Computed values

| compound | symmetry | case | method | shortest B–C bond length at the defect (96-site supercell, single k-point) [Å] |
|---|---|---|---|---|
| 4H-silicon carbide | P6_3mc | B_Si-Ga_Si, 4H polytype, charge 0, C1 symmetry | HSE06 at r²SCAN's lattice | 1.612 |